Relaxed structures from a DFT study of CH3OH adsorbed on Mo(110) precovered with 2.3 (EtCp) per nm²

They can include metastable forms and reference structures, such as a clean host or a free molecule. Learned potentials proposed many of the starting structures, and made any amorphous part.

A slab (C29H40Mo100O), relaxed in rev-vdW-DF2 with the first 50 atoms held:
170
Lattice="13.6343 0 0 -4.5448 12.8545 0 0 0 25" pbc="T T F"
Mo 0 0 6
Mo 2.727 0 6
Mo 5.454 0 6
Mo 8.181 0 6
Mo 10.907 0 6
Mo -0.909 2.571 6
Mo 1.818 2.571 6
Mo 4.545 2.571 6
Mo 7.272 2.571 6
Mo 9.998 2.571 6
Mo -1.818 5.142 6
Mo 0.909 5.142 6
Mo 3.636 5.142 6
Mo 6.363 5.142 6
Mo 9.089 5.142 6
Mo -2.727 7.713 6
Mo 0 7.713 6
Mo 2.727 7.713 6
Mo 5.454 7.713 6
Mo 8.181 7.713 6
Mo -3.636 10.284 6
Mo -0.909 10.284 6
Mo 1.818 10.284 6
Mo 4.545 10.284 6
Mo 7.272 10.284 6
Mo 0.909 1.286 8.226
Mo 3.636 1.286 8.226
Mo 6.363 1.286 8.226
Mo 9.089 1.286 8.226
Mo 11.816 1.286 8.226
Mo 0 3.856 8.226
Mo 2.727 3.856 8.226
Mo 5.454 3.856 8.226
Mo 8.181 3.856 8.226
Mo 10.907 3.856 8.226
Mo -0.909 6.427 8.226
Mo 1.818 6.427 8.226
Mo 4.545 6.427 8.226
Mo 7.272 6.427 8.226
Mo 9.999 6.427 8.226
Mo -1.818 8.998 8.226
Mo 0.909 8.998 8.226
Mo 3.636 8.998 8.226
Mo 6.363 8.998 8.226
Mo 9.089 8.998 8.226
Mo -2.727 11.569 8.226
Mo 0 11.569 8.226
Mo 2.727 11.569 8.226
Mo 5.454 11.569 8.226
Mo 8.181 11.569 8.226
Mo 0.008 0.009 10.424
Mo 5.473 0.015 10.444
Mo 4.523 2.567 10.445
Mo 7.257 2.603 10.449
Mo 9.992 2.564 10.44
Mo 3.639 5.112 10.443
Mo -1.805 5.164 10.444
Mo 0.021 7.721 10.425
Mo 5.461 7.707 10.404
Mo -0.916 10.272 10.443
Mo 7.259 10.265 10.447
Mo 1.81 2.561 10.473
Mo 12.711 2.584 10.478
Mo 0.923 5.141 10.46
Mo 9.112 5.129 10.476
Mo 6.361 5.16 10.464
Mo -2.733 7.73 10.466
Mo 2.74 7.698 10.46
Mo 8.197 7.692 10.467
Mo 1.802 10.294 10.457
Mo 4.522 10.286 10.461
Mo 9.975 10.294 10.473
Mo -1.805 12.834 10.472
Mo 6.384 12.839 10.472
Mo 3.657 12.853 10.457
Mo 9.115 1.265 12.54
Mo 11.827 1.28 12.541
Mo 0.919 8.946 12.536
Mo -1.834 9.007 12.545
Mo -2.743 11.566 12.541
Mo 6.345 1.24 12.608
Mo 0.927 1.298 12.559
Mo 8.174 3.807 12.571
Mo -0.898 6.397 12.605
Mo 1.828 6.397 12.593
Mo 7.284 6.372 12.591
Mo 4.563 6.519 12.641
Mo 3.598 9.027 12.569
Mo 6.373 9.036 12.584
Mo 3.678 1.23 12.678
Mo 5.468 3.841 12.71
Mo 10.88 3.831 12.729
Mo -0.021 3.881 12.72
Mo 2.771 3.893 12.67
Mo 10.038 6.435 12.72
Mo 9.039 8.966 12.713
Mo -0.018 11.512 12.704
Mo 5.463 11.531 12.716
Mo 2.722 11.597 12.714
Mo 8.214 11.6 12.707
C 3.337 5.427 14.522
C 5.69 5.686 14.547
C 6.456 0.091 14.635
C 5.214 0.943 14.644
C 3.985 4.051 14.637
C -0.764 5.254 14.643
C -1.963 6.169 14.64
C 7.455 9.264 14.628
C 6.241 10.163 14.625
C 4.065 0.015 14.734
C -1.306 3.868 14.726
C 10.48 5.289 14.737
C 8.628 10.165 14.736
C 1.433 11.539 14.717
C 6.756 11.551 14.733
C 5.444 4.248 14.803
C 4.424 6.441 14.759
C 10.883 3.903 14.944
H 6.634 6.127 14.932
C -0.01 11.505 14.918
C 8.196 11.537 14.934
H 8.233 2.868 14.994
H 2.409 5.62 15.086
H 3.224 9.021 15.056
H 3.109 0.329 15.17
H 1.492 2.687 15.195
H -0.74 3.051 15.186
H 3.523 3.256 15.229
H 9.534 5.648 15.16
H -1.916 7.08 15.247
H 7.426 8.36 15.247
H 9.58 9.832 15.167
H 5.384 9.874 15.239
H 2.046 10.746 15.156
H 6.159 12.359 15.172
H 7.296 0.408 15.262
H 5.214 1.834 15.275
H 0.082 5.54 15.277
H 13.137 0.699 15.542
H 6.024 3.69 15.543
H -1.778 10.441 15.498
H -3.626 12.522 15.521
H 10.491 1.918 15.644
H -0.297 9.484 15.565
C -0.71 10.487 15.781
C 8.936 12.534 15.783
C 10.211 2.954 15.91
C 4.339 7.376 15.943
H 2.195 7.836 15.878
C 3.169 8.349 15.939
C 8.695 3.077 15.985
H 5.286 7.937 16.009
O 1.586 2.315 16.107
H 8.381 4.084 16.303
H 8.272 2.354 16.7
H 3.169 8.982 16.841
H 10.632 3.141 16.919
H 4.292 6.758 16.864
H 0.464 3.839 17.036
H 2.237 4.126 16.968
C 1.455 3.352 17.076
C -0.579 10.806 17.278
C 8.77 12.271 17.286
H -1.024 11.786 17.509
H 0.478 10.834 17.582
H 9.152 11.275 17.559
H 7.711 12.318 17.582
H 0.235 0.169 17.868
H -1.091 10.047 17.889
H 1.57 2.881 18.061

A slab (C29H40Mo100O), relaxed in rev-vdW-DF2 with the first 50 atoms held:
170
Lattice="13.6343 0 0 -4.5448 12.8545 0 0 0 25" pbc="T T F"
Mo 0 0 6
Mo 2.727 0 6
Mo 5.454 0 6
Mo 8.181 0 6
Mo 10.907 0 6
Mo -0.909 2.571 6
Mo 1.818 2.571 6
Mo 4.545 2.571 6
Mo 7.272 2.571 6
Mo 9.998 2.571 6
Mo -1.818 5.142 6
Mo 0.909 5.142 6
Mo 3.636 5.142 6
Mo 6.363 5.142 6
Mo 9.089 5.142 6
Mo -2.727 7.713 6
Mo 0 7.713 6
Mo 2.727 7.713 6
Mo 5.454 7.713 6
Mo 8.181 7.713 6
Mo -3.636 10.284 6
Mo -0.909 10.284 6
Mo 1.818 10.284 6
Mo 4.545 10.284 6
Mo 7.272 10.284 6
Mo 0.909 1.286 8.226
Mo 3.636 1.286 8.226
Mo 6.363 1.286 8.226
Mo 9.089 1.286 8.226
Mo 11.816 1.286 8.226
Mo 0 3.856 8.226
Mo 2.727 3.856 8.226
Mo 5.454 3.856 8.226
Mo 8.181 3.856 8.226
Mo 10.907 3.856 8.226
Mo -0.909 6.427 8.226
Mo 1.818 6.427 8.226
Mo 4.545 6.427 8.226
Mo 7.272 6.427 8.226
Mo 9.999 6.427 8.226
Mo -1.818 8.998 8.226
Mo 0.909 8.998 8.226
Mo 3.636 8.998 8.226
Mo 6.363 8.998 8.226
Mo 9.089 8.998 8.226
Mo -2.727 11.569 8.226
Mo 0 11.569 8.226
Mo 2.727 11.569 8.226
Mo 5.454 11.569 8.226
Mo 8.181 11.569 8.226
Mo 1.831 2.581 10.447
Mo 4.555 2.555 10.445
Mo 0.898 5.136 10.433
Mo 3.624 5.153 10.433
Mo 0.009 7.687 10.442
Mo 5.481 7.715 10.447
Mo 1.827 10.279 10.397
Mo 4.545 10.278 10.432
Mo 3.624 12.85 10.438
Mo 9.084 12.842 10.435
Mo 2.712 0.006 10.453
Mo 10.882 0.02 10.481
Mo -0.899 2.551 10.466
Mo 7.28 2.555 10.486
Mo 9.974 2.603 10.455
Mo 6.354 5.123 10.451
Mo 11.818 5.126 10.455
Mo 9.079 5.165 10.482
Mo -2.711 7.705 10.476
Mo 2.742 7.72 10.467
Mo 8.202 7.712 10.455
Mo -3.629 10.274 10.457
Mo -0.897 10.264 10.459
Mo 7.258 10.301 10.471
Mo 0.885 12.853 10.454
Mo 11.793 1.281 12.546
Mo 10.924 3.877 12.541
Mo 2.695 3.801 12.589
Mo 5.508 3.886 12.604
Mo 4.571 6.37 12.647
Mo -0.814 6.464 12.623
Mo -1.814 9.004 12.625
Mo 3.658 8.973 12.572
Mo 9.135 9.011 12.572
Mo 6.346 9.06 12.574
Mo -2.707 11.521 12.563
Mo -0.042 11.595 12.571
Mo 2.74 11.599 12.555
Mo 8.185 11.562 12.561
Mo 0.875 1.217 12.697
Mo 6.376 1.233 12.696
Mo 3.635 1.306 12.693
Mo 9.108 1.333 12.739
Mo 0.033 3.8 12.669
Mo 8.15 3.94 12.709
Mo 1.866 6.412 12.7
Mo 10.078 6.44 12.663
Mo 7.294 6.512 12.701
Mo 0.932 9.092 12.653
Mo 5.405 11.543 12.7
C -0.264 8.013 14.497
C 2.814 2.616 14.614
C 1.586 3.493 14.627
C 6.509 4.3 14.644
C 5.256 5.131 14.592
C 0.359 6.623 14.61
C 2.081 8.244 14.555
C 3.854 11.725 14.61
C 2.631 12.602 14.613
C 7.666 1.141 14.731
C 2.316 1.22 14.712
C 0.426 2.576 14.715
C 7.642 5.265 14.737
C 5.701 6.536 14.688
C 5.015 12.64 14.726
C 1.824 6.803 14.797
C 0.826 9.009 14.772
C 0.876 1.206 14.915
C 9.109 1.154 14.946
C 7.131 6.621 14.937
H 3.024 8.677 14.944
O 10.474 6.523 14.962
H -1.204 8.23 15.034
H 2.922 0.417 15.139
H -0.537 2.889 15.137
H 5.041 7.323 15.064
H -0.344 11.599 15.112
H 7.051 1.897 15.223
H 3.659 2.916 15.245
H 4.397 4.807 15.191
H 8.592 4.977 15.191
H -0.12 5.835 15.201
H 10.444 7.474 15.191
H 3.839 10.805 15.203
H 1.773 12.301 15.217
H 5.965 12.313 15.168
H 1.605 4.378 15.267
H 8.607 8.158 15.329
H 6.384 9.326 15.332
H 6.489 3.469 15.357
H 12.718 0.185 15.495
H -4.012 12.04 15.54
H 10.883 2.126 15.649
H 11.25 4.757 15.625
H 2.384 6.249 15.558
H 9.424 3.11 15.746
C 0.155 0.198 15.771
C 7.742 7.686 15.831
C 9.807 2.088 15.899
H -1.397 10.417 15.897
C 0.738 9.919 15.975
C -0.416 10.911 15.98
C 10.928 5.715 16.059
H 1.694 10.46 16.072
C 6.784 8.807 16.227
H -1.855 6.194 16.566
H 8.128 7.199 16.749
H 10.114 5.544 16.782
H 5.933 8.438 16.82
H 7.313 9.568 16.822
H 0.668 9.279 16.881
H -0.413 11.524 16.896
C 0.304 0.49 17.271
C 9.624 1.674 17.367
H 10.035 0.668 17.545
H -0.104 1.482 17.523
H 1.364 0.478 17.57
H 8.557 1.654 17.639
H 8.86 12.594 17.874
H 10.137 2.375 18.044

A slab (C29H40Mo100O), relaxed in rev-vdW-DF2 with the first 50 atoms held:
170
Lattice="13.6343 0 0 -4.5448 12.8545 0 0 0 25" pbc="T T F"
Mo 0 0 6
Mo 2.727 0 6
Mo 5.454 0 6
Mo 8.181 0 6
Mo 10.907 0 6
Mo -0.909 2.571 6
Mo 1.818 2.571 6
Mo 4.545 2.571 6
Mo 7.272 2.571 6
Mo 9.998 2.571 6
Mo -1.818 5.142 6
Mo 0.909 5.142 6
Mo 3.636 5.142 6
Mo 6.363 5.142 6
Mo 9.089 5.142 6
Mo -2.727 7.713 6
Mo 0 7.713 6
Mo 2.727 7.713 6
Mo 5.454 7.713 6
Mo 8.181 7.713 6
Mo -3.636 10.284 6
Mo -0.909 10.284 6
Mo 1.818 10.284 6
Mo 4.545 10.284 6
Mo 7.272 10.284 6
Mo 0.909 1.286 8.226
Mo 3.636 1.286 8.226
Mo 6.363 1.286 8.226
Mo 9.089 1.286 8.226
Mo 11.816 1.286 8.226
Mo 0 3.856 8.226
Mo 2.727 3.856 8.226
Mo 5.454 3.856 8.226
Mo 8.181 3.856 8.226
Mo 10.907 3.856 8.226
Mo -0.909 6.427 8.226
Mo 1.818 6.427 8.226
Mo 4.545 6.427 8.226
Mo 7.272 6.427 8.226
Mo 9.999 6.427 8.226
Mo -1.818 8.998 8.226
Mo 0.909 8.998 8.226
Mo 3.636 8.998 8.226
Mo 6.363 8.998 8.226
Mo 9.089 8.998 8.226
Mo -2.727 11.569 8.226
Mo 0 11.569 8.226
Mo 2.727 11.569 8.226
Mo 5.454 11.569 8.226
Mo 8.181 11.569 8.226
Mo 0.008 0.009 10.425
Mo 5.474 0.015 10.444
Mo 4.523 2.568 10.448
Mo 9.991 2.564 10.44
Mo 3.639 5.112 10.444
Mo -1.806 5.164 10.443
Mo 0.021 7.722 10.424
Mo 5.46 7.706 10.407
Mo -0.916 10.272 10.441
Mo 7.259 10.264 10.447
Mo 8.201 -0.001 10.458
Mo 1.81 2.561 10.469
Mo 7.254 2.603 10.452
Mo 12.711 2.584 10.476
Mo 0.923 5.142 10.458
Mo 9.111 5.128 10.478
Mo 6.361 5.16 10.465
Mo -2.734 7.73 10.466
Mo 2.741 7.698 10.459
Mo 8.196 7.691 10.469
Mo 1.803 10.294 10.456
Mo 4.523 10.286 10.461
Mo 9.975 10.294 10.473
Mo -1.803 12.834 10.47
Mo 6.384 12.839 10.472
Mo 9.115 1.267 12.541
Mo 11.826 1.283 12.54
Mo 0.921 8.944 12.535
Mo -1.834 9.007 12.544
Mo -2.741 11.566 12.538
Mo 6.341 1.237 12.612
Mo 0.927 1.298 12.554
Mo 8.174 3.808 12.573
Mo -0.898 6.399 12.602
Mo 1.828 6.398 12.592
Mo 7.284 6.373 12.591
Mo 4.561 6.512 12.641
Mo 3.6 9.028 12.567
Mo 6.374 9.038 12.587
Mo 3.676 1.228 12.678
Mo 5.468 3.848 12.72
Mo 10.884 3.831 12.729
Mo -0.022 3.883 12.712
Mo 2.765 3.893 12.664
Mo 10.04 6.434 12.722
Mo 9.041 8.971 12.714
Mo -0.016 11.505 12.702
Mo 5.467 11.532 12.719
Mo 2.725 11.597 12.713
Mo 8.218 11.607 12.713
C 3.303 5.419 14.531
C 6.453 0.087 14.638
C 5.204 0.93 14.645
C -0.76 5.269 14.643
C 5.663 5.635 14.553
C -1.968 6.172 14.636
C 7.465 9.273 14.632
C 6.251 10.169 14.63
C -1.287 3.88 14.727
C 3.926 4.035 14.653
C 10.481 5.281 14.738
C 8.638 10.175 14.733
C 1.442 11.53 14.716
C 6.763 11.559 14.731
C -0.481 12.843 14.728
C 5.388 4.207 14.823
C 4.408 6.415 14.755
C 10.901 3.9 14.947
H 6.614 6.059 14.934
C -0.001 11.481 14.913
C 8.207 11.552 14.93
H 8.252 2.863 14.979
H 2.378 5.622 15.096
H 3.244 9.012 15.059
H 3.098 0.284 15.152
H -0.699 3.074 15.183
H 3.427 3.254 15.238
H 9.53 5.626 15.162
H -1.925 7.087 15.237
H 7.441 8.358 15.231
H 9.593 9.844 15.16
H 5.394 9.88 15.246
H 2.062 10.741 15.152
H 6.164 12.365 15.173
H 7.29 0.41 15.266
H 5.198 1.816 15.281
H 0.085 5.559 15.276
H -0.274 9.454 15.544
H -1.761 10.401 15.49
H 13.127 0.699 15.594
H 10.51 1.911 15.639
H 5.972 3.641 15.554
H -3.625 12.521 15.563
C -0.692 10.452 15.772
C 8.933 12.53 15.817
C 10.226 2.946 15.905
C 4.354 7.358 15.935
H 2.216 7.843 15.905
C 3.195 8.346 15.947
C 8.709 3.071 15.974
H 5.308 7.91 15.975
H 8.397 4.076 16.295
H 8.284 2.34 16.68
H 9.866 7.491 16.829
H 3.219 8.983 16.846
H 10.641 3.133 16.918
O 8.019 6.632 16.891
H 4.312 6.746 16.863
C -0.559 10.752 17.272
C 8.745 12.22 17.309
H 7.202 6.665 17.417
C 8.974 7.531 17.468
H 8.601 8.57 17.483
H -1.007 11.727 17.519
H 0.5 10.783 17.573
H 9.138 11.22 17.554
H 7.679 12.241 17.583
H 0.185 0.1 17.936
H -1.063 9.982 17.875
H 9.257 7.227 18.489

A slab (C29H40Mo100O), relaxed in rev-vdW-DF2 with the first 50 atoms held:
170
Lattice="13.6343 0 0 -4.5448 12.8545 0 0 0 25" pbc="T T F"
Mo 0 0 6
Mo 2.727 0 6
Mo 5.454 0 6
Mo 8.181 0 6
Mo 10.907 0 6
Mo -0.909 2.571 6
Mo 1.818 2.571 6
Mo 4.545 2.571 6
Mo 7.272 2.571 6
Mo 9.998 2.571 6
Mo -1.818 5.142 6
Mo 0.909 5.142 6
Mo 3.636 5.142 6
Mo 6.363 5.142 6
Mo 9.089 5.142 6
Mo -2.727 7.713 6
Mo 0 7.713 6
Mo 2.727 7.713 6
Mo 5.454 7.713 6
Mo 8.181 7.713 6
Mo -3.636 10.284 6
Mo -0.909 10.284 6
Mo 1.818 10.284 6
Mo 4.545 10.284 6
Mo 7.272 10.284 6
Mo 0.909 1.286 8.226
Mo 3.636 1.286 8.226
Mo 6.363 1.286 8.226
Mo 9.089 1.286 8.226
Mo 11.816 1.286 8.226
Mo 0 3.856 8.226
Mo 2.727 3.856 8.226
Mo 5.454 3.856 8.226
Mo 8.181 3.856 8.226
Mo 10.907 3.856 8.226
Mo -0.909 6.427 8.226
Mo 1.818 6.427 8.226
Mo 4.545 6.427 8.226
Mo 7.272 6.427 8.226
Mo 9.999 6.427 8.226
Mo -1.818 8.998 8.226
Mo 0.909 8.998 8.226
Mo 3.636 8.998 8.226
Mo 6.363 8.998 8.226
Mo 9.089 8.998 8.226
Mo -2.727 11.569 8.226
Mo 0 11.569 8.226
Mo 2.727 11.569 8.226
Mo 5.454 11.569 8.226
Mo 8.181 11.569 8.226
Mo 0.007 0.009 10.423
Mo 5.474 0.016 10.444
Mo 4.522 2.57 10.446
Mo 9.991 2.564 10.44
Mo 3.638 5.113 10.444
Mo -1.805 5.164 10.444
Mo 0.022 7.722 10.424
Mo 5.459 7.708 10.409
Mo -0.914 10.271 10.44
Mo 7.26 10.263 10.448
Mo 8.2 -0.001 10.462
Mo 1.808 2.561 10.467
Mo 7.254 2.604 10.451
Mo 12.709 2.584 10.476
Mo 0.922 5.143 10.457
Mo 9.111 5.127 10.477
Mo 6.36 5.16 10.466
Mo -2.733 7.728 10.465
Mo 2.741 7.699 10.46
Mo 8.195 7.69 10.469
Mo 1.804 10.295 10.458
Mo 4.524 10.288 10.467
Mo 9.977 10.292 10.471
Mo -1.805 12.834 10.467
Mo 6.383 12.839 10.473
Mo 9.113 1.262 12.547
Mo 11.823 1.28 12.54
Mo 0.921 8.947 12.536
Mo -1.831 9.004 12.543
Mo -2.738 11.565 12.534
Mo 6.337 1.243 12.61
Mo 0.924 1.301 12.551
Mo 8.171 3.807 12.571
Mo -0.899 6.397 12.605
Mo 1.828 6.399 12.59
Mo 7.284 6.373 12.59
Mo 4.562 6.513 12.641
Mo 3.601 9.03 12.575
Mo 6.377 9.042 12.595
Mo 3.672 1.231 12.672
Mo 5.464 3.848 12.722
Mo 10.883 3.829 12.729
Mo -0.023 3.883 12.711
Mo 2.764 3.894 12.662
Mo 10.04 6.431 12.723
Mo 9.044 8.963 12.71
Mo -0.016 11.505 12.698
Mo 5.469 11.535 12.729
Mo 2.727 11.604 12.724
Mo 8.225 11.603 12.705
C 3.297 5.432 14.525
C 6.414 0.117 14.63
C 5.153 0.942 14.629
C -0.759 5.263 14.644
C 5.652 5.647 14.569
C -1.967 6.164 14.642
C 7.485 9.275 14.631
C 6.281 10.19 14.631
C -1.284 3.873 14.726
C 3.917 4.047 14.65
C 10.485 5.271 14.741
C 8.672 10.159 14.725
C 1.424 11.553 14.709
C 6.822 11.574 14.728
C -0.517 12.839 14.718
C 5.379 4.217 14.826
C 4.4 6.427 14.759
C 10.904 3.889 14.947
C -0.017 11.486 14.908
C 8.264 11.541 14.925
H 8.255 2.853 14.989
H 6.603 6.074 14.951
H 3.241 9.035 14.998
H 3.06 0.269 15.146
H 2.37 5.636 15.085
H -0.694 3.066 15.178
H 3.416 3.268 15.235
H 9.536 5.619 15.166
H -1.93 7.076 15.248
H 9.621 9.81 15.15
H 2.048 10.781 15.169
H 6.252 12.405 15.156
H 7.223 0.451 15.286
H 5.135 1.827 15.267
H 0.086 5.552 15.277
H 7.446 8.376 15.255
H 5.435 9.903 15.262
H -3.556 12.563 15.431
H -0.269 9.458 15.546
H -1.759 10.403 15.538
H 13.167 0.677 15.624
H 10.518 1.895 15.62
H 5.957 3.646 15.557
H 2.19 7.878 15.838
C -0.682 10.455 15.785
H 4.252 11.765 15.843
C 9.031 12.518 15.781
C 10.235 2.926 15.902
C 4.325 7.388 15.923
C 3.171 8.379 15.894
C 8.718 3.038 15.984
H 5.281 7.935 15.979
H 8.399 4.035 16.328
H 8.302 2.291 16.678
H 3.179 9.041 16.773
O 3.926 11.755 16.766
H 10.658 3.101 16.913
H 4.265 6.792 16.858
C -0.493 10.762 17.278
C 9.006 12.158 17.274
H 9.443 11.162 17.445
H 0.576 10.804 17.534
H 5.748 11.007 17.514
H -0.94 11.734 17.538
H 5.579 12.794 17.557
C 5.034 11.838 17.658
H 7.978 12.145 17.663
H 0.495 0.032 17.861
H -0.968 9.99 17.902
H 4.625 11.778 18.675
